Q: What does DFT-HSE06 give for Cl incorporated on the S sublattice (site 5 of 5) in monoclinic Mg₂Cd₅S₅Se₂ in Cm (20% Cl)?
A: The theoretical largest Eg near the Fermi energy is 1.478 eV and the theoretical HOMO-LUMO energy gap ΔEHL is 0.000 eV.

Task: estimate the DFT-HSE06 result for a (001) slab of tetragonal Pd₄P in I4₁/a (11.1 Å film).
Answer: electron work function 4.5 eV